First-principles data

According to PBE+D3(BJ), a two-dimensional crystal of Sb2SeTe2 (remark: doubtful) has a VBM depth below vacuum of 4.89 eV.